We ran r2SCAN+rVV10 on YScTe₃ in Pnma, no. 62 and found that its volume is 30 Å³ per atom.